Calculated properties

Within hybrid DFT (HSE06), near-interface N_O plus H in an a-Al2O3/a-InGa3Zn2O8 stack (0.2 Å into the amorphous InGa3Zn2O8 from interface 1) (remark: one site in one model; the passivant doesn't stay bonded at the defect; its depth differs with its charge; not checked against measurements) is found to have a H binding energy at fixed charge state q = +1 (free-atom reference, positive = bound) of 3.45 eV.

Within HISS, three-coordinated Si defect (2 × Si, 1 × O neighbors) near the interface of Si(001) with HfSiO4 (0.6 Å into the Si from interface 2, the lower (001) face of Si against HfSiO4, total charge 0, reaction: Si-H + HF → Si-F + H2) (remark: one path at one site in one model; an end point may not be fully relaxed; more than one step, with one saddle converged; the path dips below its start; HSE06 and r2SCAN have different tops; not checked against measurements) is found to have a forward barrier height of 1.03 eV.

gaseous TiF3(OH) (name: trifluoro(hydroxo)titanium) was studied in G0W0@ωB97X-D3(BJ)//ωB97X-D3(BJ) (remark: not checked against measurements), where its electron binding energy of occupied level 1, numbered downward from the highest with degenerate levels taken together equals 13.4 eV, its electron binding energy of occupied level 2, numbered downward from the highest with degenerate levels taken together equals 15.0 eV, its electron binding energy of occupied level 3, numbered downward from the highest with degenerate levels taken together equals 15.3 eV, its electron binding energy of occupied level 4, numbered downward from the highest with degenerate levels taken together equals 15.7 eV, its electron binding energy of occupied level 5, numbered downward from the highest with degenerate levels taken together equals 16.1 eV and its electron binding energy of occupied level 6, numbered downward from the highest with degenerate levels taken together equals 16.5 eV.

Boron-site beryllium adjacent to a nitrogen vacancy defect in cubic boron nitride (BN) in F-43m (in its lowest form at each charge) was studied in DD-r2SCAN (remark: not checked against measurements), where its defect relaxation volume for q = 0 equals 0.5 Å3, its biaxial strain coefficient of the formation energy, (001) plane, tensile strain positive, charge state q = 0 equals -19 meV/%, its lowest slope of formation energy vs. tensile strain among defect orientations, uniaxial stress along [110], charge 0 equals -24 meV/% and its rate of change of the formation energy with uniaxial-stress tensile strain along [110], q = 0, highest value over orientations equals 5 meV/%.

Within r2SCAN on r2SCAN+rVV10 geometries, a C atom (bonded to O and Ru; one of 2 alike) of intact adsorbed RuCpEt(CO)2 on (-111)-oriented monoclinic HfO2 after surface hydroxylation (2.3 × 10¹⁴ terminal and 2.3 × 10¹⁴ bridging OH groups/cm²) (coverage 0.76 per nm²) is found to have a net Bader charge of the carbon atom in the ground state of 0.97 e, a QTAIM charge of C in the presence of the core hole, including the hole's charge of 0.37 e, a change in adsorbate Bader electron population from the ground state to the core-hole state (overestimates electron transfer) of 0.10 and a peak-to-peak variation of the initial-state carbon 1s shift among like atoms of 0.28 eV.

Within optB88-vdW//rev-vdW-DF2, SiH2I2* dissociation to SiH2I* + I* over Si-precovered, Si-terminated tetragonal WSi2(112) (14.5 adatoms/nm²) (1.24 nm² cell) (remark: the same calculation in rev-vdW-DF2 missed its lab check on clean surfaces' barriers; the surface itself rearranges; the layer rearranges into a lower form than its reference; an adsorbed state may be short-lived; the barrier may be far too high, as the path may not begin at the reactant's lowest pose; the search may have missed a lower arrangement of the layer) is found to have a transition-state energy relative to the adsorbed reactant of 0.38 eV.

The etch reaction CaO(s) + 2 HCl(g) + TMEDA(g) → CaCl2(TMEDA)(g) + H2O(g) (TMEDA = tetramethylethylenediamine) of periodic bulk crystal of CaO in Fm-3m was studied in r2SCAN+rVV10, where its overall energy of reaction per atom etched equals -1.11 eV.

cubic trimolybdenum silicide (Mo3Si) in Pm-3n (Cr3Si-type structure, in shear on (011) along [100], other stresses relaxed) was studied in RPBE, where its Cauchy shear stress at 21% shear strain equals 19.0 GPa and its Cauchy shear stress at 24.5% shear strain equals 20.4 GPa.

Within r2SCAN+rVV10, ferroelectric t-PbZr0.5Ti0.5O3(001) (P4mm) between (001)-oriented chromium plates with no voltage across them (17 cation planes thick, ending in PbO, ordered alloy, bcc Cr strained to fit the film, abrupt single-domain model) (remark: not checked against measurements; sensitive to spin; a band edge is near the Fermi level in r2SCAN+rVV10, so carriers may spill into the film) is found to have an out-of-plane electric field Ez inside the film (negative if antiparallel to P) of 0.6 MV/cm.

A hydroxyl's O at interstitial H (charge -1; with two electrons trapped on metals) in In-Ga-Zn oxide (amorphous, 4:1:1 metal atomic ratio) was studied in LAK on r2SCAN geometries (remark: such values missed their lab check; a learned potential made the glass; some sites may ionize in a larger cell; some sites aren't minima in HSE06; most sites include a lasting rearrangement of the glass; most sites are probably less stable than at charge +1), where its mean absolute value of C_Q(O-17) over the 7 sites bonded to 3 In equals 5.85 MHz.

Within RPBE//r2SCAN+rVV10, the reaction Al(CH3)3(g) → Al(CH3)2* + CH3* (dissociative adsorption) at two atoms of one trimer (bare As and bare As) on clean InAs(111)B(2×2) slab (1.92 nm² cell) (remark: not checked against measurements) is found to have an adsorption energy before reaction, E(adsorbed) − E(separated) of 0.17 eV and a reaction energy relative to the separated reactants, product at the best site found of 0.04 eV.

Ge at the coincidence interface of Rh(111) with β-Si3N4(0001) (one solute atom per 1.56 nm², matched at 25:3 surface cells, rotated by 30°, Si3N4 strained by 2% and 2%) was studied in RPBE (remark: the same calculation in r2SCAN missed its lab check; an idealized interface, with no sites tried inside the Si3N4; the fracture surfaces are metastable; includes a transfer of charge that parted faces wouldn't have), where its solute-induced change in the work of separation per solute atom in the Rice-Wang model, solute on the Si3N4 side after fracture (negative = embrittling) equals 1.53 eV.

Within harmonic transition-state theory on RPBE//rev-vdW-DF2, the reaction Ti(CH3CH(CH3)O)4* → Ti(CH3CH(CH3)O)3(CH3C(CH3)O)* + H* on Si/Ti-terminated Ti5Si3(0001) (remark: the program warned about an electronic state) is found to have a log10 of the forward rate constant in s⁻¹ at 200 °C of 3.2, a log10 of the forward rate constant in s⁻¹ at 300 °C of 4.8, a log10 of the forward rate constant in s⁻¹ at 400 °C of 6.0, a log10 of the reverse rate constant in s⁻¹ at 300 °C, per site at unit coverages of 5.4 and a log10 of the reaction probability per gas-surface collision at 300 °C of -10.1.

CoSi2(111) with Si–Co–Si trilayer termination and 8.2 S atoms nm⁻² adsorbed on the initially clean surface (1.10 nm² cell) was studied in RPBE//r2SCAN+rVV10 (remark: a rebuilt layer, which a real surface needn't reach), where its Φ equals 5.04 eV and its work function change relative to the unmodified surface equals -0.01 eV.

The band of the rock of CH2 bonded to two C (the lower in wavenumber of 2 such; one mode per cell) at the reacting site after the step O-H* + Ir(MeCp)(chd) → O-Ir(chd)* + MeCpH (chd = 1,3-cyclohexadiene) on (101) surface of α-cristobalite SiO2 with 4.9 Q³ silanols/nm² (1.6 nm² cell) was studied in DFT-PBEsol (remark: not checked against measurements; the product may have lower forms; rough, from few k-points), where its integrated IR absorption intensity per cell, summed over both in-plane polarisations equals 0.7 km/mol.

Within ωB97X-D3(BJ), gaseous NiMe2(cod)⁻ (doublet, anion of: (1,5-cyclooctadiene)dimethylnickel) is found to have a zero point energy (ZPE) of 6.831 eV.

Within DFT (r2SCAN), hexagonal beryllium (Be) in P6_3/mmc (in tension along [10-10], other stresses relaxed) is found to have a true tensile stress σ at ε = 1% of 3.14 GPa, a true tensile stress σ at ε = 2.5% of 7.57 GPa, a true tensile stress σ at ε = 5% of 14.3 GPa, a true tensile stress σ at ε = 7.5% of 20.1 GPa, a true tensile stress σ at ε = 10% of 25.1 GPa and a true tensile stress σ at ε = 12.5% of 28.9 GPa.

Within r2SCAN+rVV10, the reaction PCl3(g) → PCl2* + Cl* (dissociative adsorption; the two halves go to facing atoms of two dimer rows) at whichever two nearby dimer atoms give the lowest path (bare Ge and bare Ge) on clean Ge(001)-2×1 (2.56 nm² cell) (remark: not checked against measurements) is found to have an adsorption energy before reaction, E(adsorbed) − E(separated) of -0.94 eV, an energy change on going from the separated reactants to the product of -2.00 eV and a reaction energy relative to the separated reactants, product at the best site found of -2.07 eV.

Within r2SCAN ΔSCF on HSE06 geometries, an O atom (bonded to 2 Ge at 1.73 to 1.78 Å with an angle of 125°; 3.7 Å from the defect's centre; 1.7 Å into the amorphous GeO2 from the interface) at a Ge dangling bond (backed by three Ge) (charge -1; 0.3 Å into the amorphous GeO2 from the interface) in a stack of model 2 of the GeO2/Ge(001) interface (remark: atoms' shifts narrowly missed their lab check; one small model of the interface) is found to have an O 1s BE shift vs. the same atom without the defect of -0.56 eV.

Cl-precovered Rh(211) (5.6 Cl per nm²) with adsorbed H2O (1.07 nm² cell) was studied in rev-vdW-DF2, where its shortest O-Rh distance (adsorbate O, surface Rh) equals 2.23 Å and its intra-adsorbate O–H bond length equals 0.98 Å.

ZnSe (F-43m) with Na on 1.56% of the Zn sites (3.4×10²⁰ cm⁻³) (periodic array of neutral dopants, at the undoped r2SCAN lattice, no spin-orbit coupling) was studied in DFT (r2SCAN) (remark: the same calculation in HSE06 missed its lab check), where its calculated Δ(EC − EV) of the pristine host with the same density p of jellium-compensated holes equals 0.009 eV, its optical gap widening in a charged cell of the undoped host with as many holes and a uniform negative background equals 0.195 eV, its optical mass of the pristine host at the same hole density with compensating jellium equals 0.682 mₑ and its unscreened plasma frequency ħω_p (undoped host, same hole density, compensating jellium) equals 0.833 eV.

Zn on Si's site next to interstitial Na in diamond cubic Si in Fd-3m (charge 0, spin 1/2, about Cs symmetry, nucleus: Si with 4 Si at 2.35 to 2.36 Å, 3.75 Å from the atom with the most spin, mean of 2 alike) was studied in PBEsol on HSE06 geometries (remark: probably depends on the cell's size; the isotropic part lacks core polarization), where its ²⁹Si isotropic hyperfine coupling constant equals -11.1 MHz and its anisotropic part b of the silicon-29 hyperfine interaction (where A∥ = a + 2b) equals -4.10 MHz.

F on O's site next to Si on In's site in bixbyite In2O3 in Ia-3 (charge +2, C1 symmetry, local vibrational mode: the 4th highest of 5, mainly a stretch of O-Si) was studied in DFT (r2SCAN), where its squared amplitude of the normalised mass-weighted eigenvector on one O atom at a distance of 1.70 Å from the defect Si equals 0.38, its squared amplitude of the normalised mass-weighted eigenvector on one O atom at a distance of 1.69 Å from the defect Si equals 0.21, its KE(defect Si)/KE(mode) equals 0.21, its squared amplitude of the normalised mass-weighted eigenvector on one O atom at a distance of 1.67 Å from the defect Si equals 0.08 and its tilt of the defect Si atom's oscillation direction away from ⟨110⟩ equals 21 degrees.

Within r2SCAN+rVV10//rev-vdW-DF2, atomic Si adsorbed on Si-terminated IrSi(011) (axes b < a < c) precovered with 7.6 Si per nm² (1.57 nm² cell) (remark: the same calculation in rev-vdW-DF2 missed its lab check on clean surfaces) is found to have a formation energy ΔEf with respect to gaseous SiH4 and H2 of -0.51 eV and an adsorption energy penalty vs. the clean surface (positive = weaker binding) of 0.16 eV.

Within LAK ΔSCF on r2SCAN geometries, an In atom (with a share of the trapped electrons; neighbours O at 2.13, 2.18, 2.23 and 2.28 Å; H at 2.10 Å; nearest metal In at 3.02 Å; 1.98 Å from the defect) at an O vacancy holding one H (charge -1; as H on metal; the missing O was bonded to 2 In and 1 Ga; nearest metals In at 2.0 Å, In at 2.1 Å, Ga at 2.1 Å, Zn at 2.7 Å and Zn at 3.2 Å) in amorphous In-Ga-Zn oxide (In:Ga:Zn = 2:1:1) (remark: not checked against measurements; a learned potential made the glass; it may ionize in a larger cell; metals trap two of the electrons, and in HSE06 such forms are almost never as stable as charge +1; without the cell's charged background, about 0.2 eV higher per unit of positive charge) is found to have an In 3d core-level binding energy shift relative to the In average in the defect-free film of -0.35 eV.

Within PBEsol on HSE06 geometries, an O vacancy (charge +2; 5.7 Å into the amorphous ZrO2 from the interface; nearest its centre are O at 0.8 Å, Zr at 1.8 Å and O at 2.0 Å) in a stack of amorphous ZrO2 on amorphous Al2O3 (remark: atoms' shifts narrowly missed their lab check; one small model of the interface; includes a wider rearrangement of the stack) is found to have an initial-state shift in the 1s binding energy of one oxygen atom caused by the defect centered 0.8 Å away of 0.39 eV, an initial-state shift in the 3d binding energy of one zirconium atom caused by the defect centered 1.8 Å away of 0.41 eV, an initial-state shift in the 1s binding energy of one oxygen atom caused by the defect centered 2.0 Å away of 1.08 eV, an initial-state shift in the 3d binding energy of one zirconium atom caused by the defect centered 2.2 Å away of -0.03 eV, an initial-state shift in the 3d binding energy of one zirconium atom caused by the defect centered 2.4 Å away of 0.50 eV and an initial-state shift in the 1s binding energy of one oxygen atom caused by the defect centered 2.6 Å away of 0.01 eV.

Within TASK, V_Al near the Si3N4/Al0.25Ga0.75N interface on the polar faces of Al0.25Ga0.75N (1.4 Å into the Al0.25Ga0.75N from interface 2, the N face, (000-1), of Al0.25Ga0.75N against Si3N4, at a site bonded to 4 N) (remark: one site in one model; includes a wider rearrangement of the stack; the same calculation in HSE06 missed its lab check) is found to have a defect transition level (+3/+1) above EV of Al0.25Ga0.75N of 0.76 eV and a defect transition level (+1/-1) above EV of Al0.25Ga0.75N of 1.35 eV.

Within hybrid DFT (HSE06), an N vacancy plus H close to the interface between SiO2 and a polar face of GaN (5.9 Å into the GaN from interface 2, the N face, (000-1), of GaN against SiO2) (remark: one site in one model; the passivant doesn't stay bonded at the defect; its depth differs with its charge) is found to have a total spin magnetization in charge state +3 of 1 Bohr magnetons, a distance from the H atom to its nearest bonded neighbor, N, in the +3 charge state of 1.020 Å, an IAO charge of the H atom, charge state +3 of 0.27 e and a Hirshfeld spin on the main spin-bearing atom, Ga, q = +3 of 0.18 Bohr magnetons.

the splitting of surface-bound Si3H8 into surface-bound SiH3SiHSiH3 and one hydrogen adatom on the Si termination of C54-TiSi2(111) precovered with N(CH3)2 at an areal density of 3.7 nm⁻² (1.36 nm² cell) was studied in optB88-vdW//rev-vdW-DF2 (remark: not checked against measurements; an adsorbed state may be short-lived; it may split as it lands; the surface itself rearranges; the layer rearranges into a higher form than its reference, and a lower one may exist), where its reaction energy with each species adsorbed separately equals 0.06 eV.

SiH3N(CH3)2(ads) → N(CH3)2(ads) + SiH3(ads) on the Si-terminated (10-12) surface of NbSi2 at a CH3 precoverage of 7.8 nm⁻² (1.53 nm² cell) was studied in harmonic transition-state theory on RPBE//rev-vdW-DF2 (remark: the surface itself rearranges; the saddle has no imaginary mode on a rigid slab; the layer rearranges into a higher form than its reference, and a lower one may exist; may include a further rebuilding of the surface; may be too fast, as any rise to the separated fragments isn't counted), where its log10 of the forward rate constant in s⁻¹ at 200 °C equals -19.6, its log10 of the forward rate constant in s⁻¹ at 300 °C equals -14.6 and its log10 of the forward rate constant in s⁻¹ at 400 °C equals -11.1.

Within r2SCAN+rVV10, antipolar orthorhombic (Pbca) ZrO2 with N on 3.12% of the anion sites and Cl on 3.12% of the anion sites (stress-free, Zr32O60N2Cl2 cell) (remark: not checked against measurements) is found to have a relative energy with respect to the ferroelectric Pca2_1 phase of -13.6 meV per formula unit.

Within RPBE on r2SCAN geometries, copper diffusion by exchange with a vacancy in cubic platinum dialuminide (PtAl2) in Fm-3m (on Al's site, paired with a vacancy of Al, rich limits set by the pure elements or spontaneous vacancies, ignoring other compounds) (remark: the same calculation in r2SCAN missed its lab check; diffusion in real samples may be far faster) is found to have an activation energy for diffusion including vacancy formation in the platinum-rich limit of 1.63 eV and an activation energy for diffusion including vacancy formation in the aluminum-rich limit of 2.95 eV.